Calculated properties

crystal & space group & system & theory & remark & result \\
\hline
fluorinated monoclinic ZrO2(-111), with 18.0 F per nm² & - & reaction Zr* + 4 F* + 3 Sn(acac)2(g) → Zr vacancy + ZrF(acac)3(g) + 3 SnF(acac)(g) at a top Zr atom (originally bonded to 6 F; already out on the surface, 6.4 Å from its lattice site), in a rebuilt form of the surface, 1.33 nm² cell & r2SCAN+rVV10 & this method missed its lab check on which materials etch; the surface has many rebuilt forms, and lower ones may exist; the surface is metastable, as it has a lower form & overall ΔE per removed atom 1.64 eV \\
clean β-Ga₂O₃(010) slab & - & surface Ga atom (bonded to 3 O, and to O of the adsorbate; 0.1 Å below the adsorbate-free surface's top heavy atom) beside intact adsorbed iPrOH, coverage 0.73 × 10¹⁴ cm⁻² & PBEsol ΔSCF on r2SCAN+rVV10 geometries & its lab check passed, but had no case like this; the surface is metastable, as it has a lower form; its calibration, in a metal, may not carry over & EB(Ga 2p3/2) (adsorbate-free surface E_vac = 0, calibrated to one experimental line) 1122.78 eV \\
α-quartz SiO2(10-10) with 7.6 vicinal silanols per nm², after replacing 5.3 OH per nm² by Cl & - & reaction OH(surface) + 1/2 Cl2(g) → Cl(surface) + 1/2 O2(g) + 1/2 H2(g), 1.31 nm² supercell & RPBE//r2SCAN+rVV10 & not checked against measurements & ΔEr averaged over coverage from 0 to this value 1.94 eV \\
wurtzite AlN(0001) capacitor with short-circuited Al(111) electrodes & - & 8 cation planes thick, fcc Al strained to fit the film, abrupt single-domain model, polarized from bottom to top, with one N vacancy in the layer of cation plane 4 from the bottom, one per 58 Å², neutral cell, planes counted from the interface that the polarization points away from & r2SCAN+rVV10 & not checked against measurements; an electrode reconstructed & layer-averaged cation Bader charge (cation layer 7) 2.40 e; layer-averaged cation Bader charge (cation layer 8) 2.08 e \\
intermediate in the gas-phase ligand-exchange reaction WHBr₄ + BH₃ → WH₂Br₃ + BH₂Br & - & spin doublet, holding both the reactant bond and the product bond & ωB97X-D3(BJ) & - & net spin population on the first reactant fragment 0.99 \\
Si2N2O & Cmc21 & Cr on Si's site, net spin 3 μB at charge -1 and 4 μB at charge -2 & r2SCAN & such energies were too low in their lab check & vertical emission energy for radiative capture of an electron by the defect in charge state -1 0.10 eV; vertical optical transition energy for electron ionization at q = -2 1.97 eV; classical (Franck-Condon) emission energy for radiative hole capture at charge -2 3.66 eV; optical ionization energy (vertical) for hole detrapping from charge -1 5.53 eV \\
hafnon (hafnium orthosilicate) & - & Y_Hf-Y_Hf associate, charge 0, spin 1, about C2h symmetry, nucleus: O with 1 Si at 1.60 Å and 2 Hf at 2.13 to 2.29 Å, 2.67 Å from the atom with the most spin, mean of 4 alike & DD-PBE0 on HSE06 geometries & the sign means little, as η is near 1 & eQV_zz/h at the ¹⁷O nucleus 2.58 MHz \\
ordered Mg₀.₁₂₅Zn₀.₈₇₅Se & F-43m & Naᵢ defect, ordered phase of the alloy & r2SCAN with HSE06 band edges + a hydrogenic model with r2SCAN's band mass & a lower state may be missing; the host's gap may be too narrow & transition level ε(+1/0) measured from the VBM 2.47 eV; transition level ε(+1/0) measured down from the CBM 0.02 eV \\
otherwise bare Si(001)-2×1 surface with a full top layer of P atoms & - & neutral Pb atom on Si's site, 2.36 nm² supercell & r2SCAN+rVV10 & this method missed its lab check & segregation energy to the 2nd atomic layer from the 9th (negative = energetically favored) -0.73 eV; layer-9-to-layer-3 segregation energy, inter-row position, negative values favour segregation -0.59 eV; ΔE(9→4) between dimer rows, negative when favorable -0.43 eV; segregation energy from layer 9 to layer 4 (beneath a dimer row), negative if favorable 0.33 eV; segregation energy from the ninth to the sixth atomic layer, negative if favourable -0.02 eV \\
clean (10-10)-oriented GaN surface & - & Si atom (bonded to 4 F, and to N of the surface) of intact adsorbed SiF4, coverage 1.01 × 10¹⁴ cm⁻² & r2SCAN ΔSCF on r2SCAN+rVV10 geometries & not checked against measurements; partly dissociated, with a bond stretched by over 18% & Si 2p3/2 BE shift from Si with 4 bonded F neighbors in SiF₄ vapor -3.25 eV; initial-state Si 2p3/2 chemical shift referenced to Si bonded to 4 F atoms in the free SiF₄ molecule -0.83 eV; final-state term of ΔBE(Si 2p3/2) vs. gas-phase SiF₄ (reference Si bonded to 4 F) -2.42 eV \\
elementary step CNH* → NH* + C* on the Al/Cu-terminated (101) surface of θ-CuAl₂ & - & - & r2SCAN+rVV10//rev-vdW-DF2 & the same calculation in rev-vdW-DF2 missed its lab check & reaction barrier measured from the adsorbed reactant 0.82 eV \\
zinc-blende GeSi & F-43m & Er on Ge's site, ordered model, charge +1, Er relaxed off the site & r2SCAN & sensitive to a small gap between the defect's levels & on-site force constant of Er along the softest direction 4.7 eV/Å²; on-site IFC of Er (intermediate axis) 7.3 eV/Å²; maximum principal value of the onsite force-constant tensor Φii of the erbium atom 14.3 eV/Å² \\
excess hydrogen atom in a-TaC & - & single-cell result, rate-determining transition state of the easiest path percolating through the periodic cell, local environment C 1.41, Ta 1.94, Ta 1.95, Ta 2.36 Å, without zero-point energy & PBEsol on rescaled r2SCAN geometries & not checked against measurements; for H in metallic glasses such barriers are mostly above the measured ones; a learned potential made the glass & Ea for permeation from H₂(g) per atom 0.86 eV; diffusion activation energy 1.36 eV \\
solid Pb(C6H12NS2)2 (C6H12NS2 has SMILES CCN(C(=S)[S-])C(C)C) & - & molecular crystal, space group C2/c, Z = 2 in the primitive cell & rev-vdW-DF2 & this method missed its lab check on differences between like compounds; this functional's sublimation energies depend on the pseudopotentials & heat of sublimation at 298 K 172.2 kJ/mol \\
amorphous oxide with a metal composition of In:Ga:Zn = 2:1:2 & - & interstitial H (charge 0; as H on metal; nearest metals Zn at 1.7 Å, Zn at 2.8 Å, Ga at 2.9 Å, In at 3.2 Å and In at 3.3 Å) & HSE06 & not checked against measurements; a learned potential made the glass; the structure isn't a minimum in HSE06 & formation energy of this charge state above the mean of its two neighbours, positive if never stable, hydride only at -1 2.12 eV \\
fivefold-coordinated site on ScF₃(100) & - & ligand transfer F* + HI → I* + HF, which hands I to a top Sc atom (originally bonded to 5 F), 1.62 nm² supercell & r2SCAN+rVV10 & this method missed its lab check on barriers; a barrierless path may exist; a higher saddle may lie on the way; the saddle covers only a later part of the step; the saddle covers only part of the step; the saddle may be that of another motion & ETS − E_products(ads) 0.10 eV \\
Hf₀.₅Zr₀.₅O₂ with the monoclinic P21/c structure and dual cation substitution by Sr (6.25%) and W (6.25%) & - & stress-free, Hf₁₄Zr₁₄Sr₂W₂O₆₄ SQS supercell, one configuration & HSE06 on r2SCAN+rVV10 geometries & not checked against measurements & energy of the highest filled state with respect to the polar Pca2_1 phase's, with the anions as the alignment reference 0.01 eV; ΔEC relative to the polar Pca21 phase (aligned at the anions) -0.11 eV \\
abstraction reaction Ni(dmap)2 + OH -> Ni(CH₃N(CH₂)CH₂CH(CH₃)O)(dmap) + H₂O (gas phase) & - & dmap: 1-dimethylamino-2-propoxide & r2SCAN-D4//ωB97X-D3(BJ) (ωB97X-V for some structures) & the same calculation in ωB97M-V missed its lab check on transition metals' reaction enthalpies; spin-contaminated & molar reaction enthalpy ΔrH at T = 298 K -145.0 kJ/mol \\
rutile GeO2 & P42/mnm & Mn on Ge's site, charge 0, spin 3/2, about D2h symmetry, nucleus: O with 3 Ge at 1.88 to 1.92 Å, 4.32 Å from the atom with the most spin, mean of 2 alike & DD-PBE0 on HSE06 geometries & - & ¹⁷O hyperfine coupling (Axx + Ayy + Azz)/3 0.32 MHz; A_dip(¹⁷O) (A∥ = A_iso + 2A_dip) 0.23 MHz; eQV_zz/h at the ¹⁷O nucleus 8.08 MHz; spin density integrated over the atom's Voronoi cell -0.005 electrons \\
gaseous Hf(NMe2)3(SMe)⁺ & - & doublet, cation of: tris(dimethylamido)(methanethiolato)hafnium & ωB97X-D3(BJ) & - & E_ZPE 7.757 eV \\
adsorbed Cu_2 cluster on the clean (001) surface of C54-type TiSi₂ & - & most stable isomer identified, with any surface reaction & r2SCAN+rVV10 & this method missed its lab check; may include a change of the surface itself; it reacts with the surface, and a lower structure may well be missing; the thin slab distorts; the surface is metastable, as it has a lower form & binding energy per atom relative to isolated adatoms (positive = bound) -0.26 eV \\
bare Ge(100) slab with p(2×2) dimer buckling & - & N atom (in C8H24N4Ta; bonded to 2 C and Ta, and to Ge of the surface) of the adsorbed product of the step Ta(NMe2)5 → Ta(NMe2)4* + NMe2*, coverage 0.78 × 10¹⁴ cm⁻² & r2SCAN ΔSCF on r2SCAN+rVV10 geometries & its lab check passed, but had no case like this; the product may have lower forms & EB(N 1s) (adsorbate-free surface E_vac = 0, calibrated to one experimental line) 404.32 eV \\
Rh(CH₂CHCH₂)(CO)₂/Rh(100) adsorption system & - & - & r2SCAN+rVV10//rev-vdW-DF2 & the same calculation in rev-vdW-DF2 missed its lab check on binding energies & G_ads (harmonic), 10 Pa, 200 °C -2.95 eV; G_ads (harmonic), 10 Pa, 300 °C -2.65 eV; G_ads (harmonic), 10 Pa, 400 °C -2.35 eV \\
adsorbed O₂ on Ru(0001) with preadsorbed C₂H₅ at 4.9 per nm² & - & supercell area of 1.02 nm² & rev-vdW-DF2 & an adsorbed state may be short-lived; the layer has a lower arrangement that the search missed; the search may have missed a lower arrangement of the layer & shortest adsorbate-to-substrate O–Ru bond distance 2.11 Å; O-O bond length of the adsorbed species 1.36 Å \\
β-Ga₂O₃:Se (C2/m) with [Se] = 3.2×10²¹ cm⁻³ (5.56% of the O sites) & - & periodic array of neutral dopants, site beside 3 Ga (1 of them tetrahedral), at the undoped r2SCAN lattice & r2SCAN & not checked against measurements & ⟨Δa/a⟩ expected on full cell relaxation 1.674 %; fractional change in lattice parameter a upon cell relaxation 0.905 %; linear strain along b after variable-cell relaxation 1.579 %; lattice strain normal to a and b if the cell were freed 2.539 %; dopant-induced linear strain normalized to dopant density 5.28 Å^3; computed strain-induced band-gap shift (dopant lattice strain only) -0.405 eV \\
zircon (ZrSiO₄) & - & V_O-V_O associate, charge +1, spin 1/2, about C2v symmetry, nucleus: O with 1 Si at 1.65 Å and 2 Zr at 2.12 to 2.25 Å, 3.85 Å from the atom with the most spin, mean of 2 alike & r2SCAN on HSE06 geometries & - & spin density integrated over the atom's Voronoi cell 0.031 electrons \\
the reaction CH3CHCH* → CH3CCH* + H* on Si/Ti-terminated Ti5Si3(0001) & - & - & RPBE//rev-vdW-DF2 & not checked against measurements; the program warned about an electronic state & reaction energy for separately adsorbed reactants and products -1.85 eV \\
zirconium oxide & P2₁/c & baddeleyite lattice, a < b < c, β = 99°, stretched along [100], other σij = 0 & r2SCAN & - & transverse strain ε_[010] under an applied tensile strain of 1% -0.4 %; transverse strain ε_[010] under an applied tensile strain of 2.5% -1.0 %; transverse strain ε_[010] under an applied tensile strain of 5% -1.7 %; transverse strain ε_[010] under an applied tensile strain of 7.5% -2.3 %; transverse strain ε_[010] under an applied tensile strain of 8.8% -2.6 %; transverse strain ε_[010] under an applied tensile strain of 10% -2.8 % \\
the reaction Mo(CH2CHCH2)Cp(CO)2* → MoCp(CO)2* + CH2CHCH2* on Mo(321) precovered with 1.8 CH2CHCH2 per nm² & - & 1.67 nm² cell & rev-vdW-DF2 & this method missed its lab check on clean surfaces' barriers; the barrier may be far too high, as the path may not begin at the reactant's lowest pose; the layer rearranges into a higher form than its reference, and a lower one may exist; the search may have missed a lower arrangement of the layer; the clean surface was searched harder than the layer; the saddle is mainly another motion than the bond's breaking; the clean surface's value is doubtful; it binds differently on the clean surface & transition-state energy relative to that on the clean surface, both referenced to the gas phase 0.89 eV \\
InGaZnO₄ (amorphous, 6.9 surface OH per nm²) & - & Si atom (in C8H23N2Si; bonded to 2 H and 2 N, and to O of the surface) of reacted SiH2(NEt2)2 (turned into C8H23N2Si (with H from the slab, on Ga and O)), coverage 0.43 × 10¹⁴ cm⁻² & r2SCAN+rVV10 & one small patch, and a learned potential made the glass; the surface is metastable, as it has a lower form; other products may be lower & d(Si–H) 1.48 Å; length of the shortest silicon–nitrogen bond 2.01 Å; distance from Si to its farthest bonded N neighbor 2.02 Å; r(Si_ads–O_surf) 1.66 Å; Δz above the uppermost heavy atom of the adsorbate-free surface 1.2 Å \\
titanium monosilicide & Pnma & La diffusing by the vacancy mechanism, Si-site substitution plus Si vacancy, b < c < a cell convention & r2SCAN & not checked against measurements; activation energies built on it missed their lab check & diffusion barrier along [010] 3.02 eV; upper limit of the migration energy within the (100) plane 4.76 eV; upper limit on the migration energy for diffusion in all three dimensions 4.86 eV; peak energy of the highest impurity–vacancy exchange step, measured from the most strongly bound impurity–vacancy pair 3.02 eV \\
vitreous Zn₂SiO₄ & - & reaction Zn-O + H2 → Zn-H + H-O of one molecule with one Zn-O bond, one representative 2.07 Å Zn–O bond, attacked Zn bonded to 5 O, leaving O bonded to 1 Si and 3 Zn at 96°, 117° and 121° to the bond, molecule beside it, before reaction & r2SCAN+rVV10 & a learned potential made the glass & Bader effective charge of the Zn being attacked 1.37 e; Bader effective charge of the departing O atom -1.49 e; net atomic charge of the molecule's attacking H from Bader analysis 0.11 e; net Bader charge on the transferring H -0.12 e \\